Calculated properties

We ran B2GP-PLYP-D3(BJ)//ωB97X-D3(BJ) on the gas-phase dissociative ionization e⁻ + Zn(NH2) → Zn⁺ + NH2 + 2 e⁻ (remark: not checked against measurements) and found that its thermochemical threshold energy at 0 K is 10.32 eV.

We ran r2SCAN on an O atom (bonded to 4 In; 3.97 Å from the defect) (the higher in shift of 2 such) at an O vacancy (charge +2; the missing O was bonded to 4 In; nearest metals In at 2.1 Å, In at 2.2 Å, In at 2.3 Å, In at 2.3 Å and In at 3.4 Å) in amorphous ternary oxide containing indium and zinc in a mole ratio of 5 to 1 (remark: not checked against measurements; a learned potential made the glass; includes a lasting rearrangement of the glass; without the cell's charged background, about 0.2 eV higher per unit of positive charge; with the core hole its sign may differ) and found that its initial-state O 1s binding-energy shift (relative to its element's mean in the defect-free film) is 0.41 eV and its initial-state O 1s binding-energy shift (relative to the same atom without the defect) is -0.10 eV.

We ran PBEsol on r2SCAN geometries on V(Ir) migration in cubic iridium (Fm-3m) (host-atom diffusion) (remark: not checked against measurements) and found that its migration barrier (in all three dimensions) is 2.77 eV.

We ran HSE06+rVV10 on r2SCAN+rVV10 geometries on one Ga atom on free-standing graphene with a divacancy rebuilt as three pentagons and three heptagons (remark: the same calculation in r2SCAN+rVV10 missed its lab check) and found that its binding energy (at its deepest site, against the free atom, positive if bound) is 2.60 eV, its energy relative to the free atom (at the transition state for passing through) is 2.87 eV, its energy relative to an adatom on the pristine sheet (at its deepest site) is -1.60 eV and its energy relative to an adatom on the pristine sheet (at the transition state for passing through) is 3.87 eV.